{"formula": "ZnTe", "case": "point defect V(Zn), lowest-energy configuration for each charge state", "xc": "DFT-HSE06", "remark": "not checked against measurements", "trace of the relaxation volume tensor for q = -2, E_F at the VBM [Å3]": -16.9, "relaxation volume for q = -2, E_F at the CBM [Å3]": -51.9, "gradient of formation energy against tensile biaxial strain, (001) plane, charge -2, p-type limit (E_F at VBM) [meV/%]": 46, "first derivative of the defect formation energy with respect to tensile strain, [110] uniaxial stress, q = -2, Fermi level pinned at the top of the valence band [meV/%]": 23}
{"formula": "m-HfO2", "case": "(V(O)–Y(Hf)) defect complex, lowest-energy configuration for each charge state", "xc": "DD-r2SCAN", "remark": "not checked against measurements", "trace of the relaxation volume tensor for q = +1, E_F at the VBM [Å3]": 4.9, "relaxation volume for q = +1, E_F at the CBM [Å3]": 6.1, "gradient of formation energy against tensile biaxial strain, (001) plane, charge +1, p-type limit (E_F at VBM) [meV/%]": -65, "first derivative of the defect formation energy with respect to tensile strain, [100] uniaxial stress, q = +1, Fermi level pinned at the top of the valence band [meV/%]": -5}
{"formula": "ZrSi2", "sg": "Cmcm", "case": "O trapped at a vacancy of Zr, nearest neighbors of O: 2 Si", "xc": "DFT-r2SCAN", "remark": "rough, from a coarse k-mesh", "V_rel [Å3]": -1.5}
{"formula": "Ge", "case": "point defect Re(Ge), lowest-energy configuration for each charge state", "xc": "DFT-HSE06", "defect relaxation volume for q = 0 [Å3]": 0.1, "biaxial strain coefficient of the defect formation energy ((001) plane, tensile positive), lowest value over all orientations, charge state 0 [meV/%]": -6, "upper bound over defect orientations of the formation energy change per unit tensile biaxial strain in the (001) plane, defect charge 0 [meV/%]": 10, "minimum ∂E_form/∂ε over orientations, uniaxial tension along [110] with lateral relaxation, charge state 0 [meV/%]": -3, "strain sensitivity of the defect formation energy under [110] uniaxial tensile stress, signed maximum over orientations (q = 0) [meV/%]": 5}
{"formula": "ZrHfO4", "sg": "Pc", "case": "(Y(Zr)–Y(Hf)) defect complex, ordered phase of the alloy, minimum-energy defect configuration at each q", "xc": "DFT-r2SCAN", "remark": "not checked against measurements", "defect relaxation volume for q = 0 [Å3]": 17.9, "formation energy sensitivity to equibiaxial tensile strain in the (001) plane for the defect with charge 0, ∂E_form/∂ε [meV/%]": -261, "dE_f/dε (uniaxial stress ∥ [100], tensile ε > 0, q = 0) [meV/%]": -14}
{"formula": "rutile GeO2", "sg": "P42/mnm", "case": "Ga on Ge's site next to Ga on Ge's site, in its lowest form at each charge", "xc": "DFT-HSE06", "remark": "not checked against measurements", "trace of the relaxation volume tensor for q = -1, E_F at the VBM [Å3]": 6.7, "relaxation volume for q = -1, E_F at the CBM [Å3]": -1.7}
{"formula": "IrO2", "sg": "P4_2/mnm", "case": "Cl trapped at a vacancy of Ir, nearest neighbors of Cl: 4 O", "xc": "DFT-r2SCAN", "remark": "rough, from a coarse k-mesh", "V_rel [Å3]": 5.5}
{"formula": "zinc-blende ZnSe", "sg": "F-43m", "case": "Al on Zn's site next to a vacancy of Zn, in its lowest form at each charge", "xc": "DD-r2SCAN", "remark": "not checked against measurements", "trace of the relaxation volume tensor for q = -1, E_F at the VBM [Å3]": -11.8, "relaxation volume for q = -1, E_F at the CBM [Å3]": -23.0, "min. slope of formation energy vs. (001) biaxial tensile strain across orientational variants of the defect, q = -1, E_F = VBM [meV/%]": 35, "(dE_f/dε_∥)_max over orientations, (001) biaxial strain, tension positive, q = -1, E_F = E_VBM [meV/%]": 43, "strain derivative of the defect formation energy for uniaxial stress along [110] (tensile strain positive), charge state -1, E_F at the VBM, minimum over defect orientations [meV/%]": 15, "maximum strain derivative of the defect formation energy over orientations, uniaxial tension along [110], charge state -1, Fermi level at the VBM [meV/%]": 22}
{"formula": "α-Al2O3", "sg": "R-3c", "case": "(F(O)–C(O)) defect complex, lowest-energy configuration for each charge state", "xc": "DFT-r2SCAN", "remark": "the pair may not be bound; not checked against measurements", "trace of the relaxation volume tensor for q = +2, E_F at the VBM [Å3]": 8.3, "relaxation volume for q = +2, E_F at the CBM [Å3]": 24.2}
{"formula": "α-CaF2", "case": "(V(Ca)–Zn(Ca)) defect complex, most stable configuration on the diffusion path", "xc": "DFT-HSE06", "remark": "a rival form or path lies close; not checked against measurements", "trace of the relaxation volume tensor for q = -2, E_F at the VBM [Å3]": 13.3, "relaxation volume for q = -2, E_F at the CBM [Å3]": -11.1}
{"formula": "rhombohedral AlLaO3", "case": "(H(i)–Ca(La)) defect complex, lowest-energy configuration for each charge state", "xc": "DFT-HSE06", "remark": "rough, as the host's stress is far from linear; not checked against measurements", "trace of the relaxation volume tensor for q = +1, E_F at the VBM [Å3]": 2.0, "relaxation volume for q = +1, E_F at the CBM [Å3]": 0.6}
{"formula": "quartz (SiO2)", "sg": "P3_221", "case": "(Li(i)–C(Si)) defect complex, lowest-energy configuration for each charge state", "xc": "DD-r2SCAN", "remark": "not checked against measurements", "trace of the relaxation volume tensor for q = -1, E_F at the VBM [Å3]": 23.8, "relaxation volume for q = -1, E_F at the CBM [Å3]": 3.1, "gradient of formation energy against tensile biaxial strain, (001) plane, charge -1, p-type limit (E_F at VBM) [meV/%]": -185, "strain derivative of the defect formation energy for uniaxial stress along [100] (tensile strain positive), charge state -1, E_F at the VBM, minimum over defect orientations [meV/%]": -104, "maximum strain derivative of the defect formation energy over orientations, uniaxial tension along [100], charge state -1, Fermi level at the VBM [meV/%]": -40}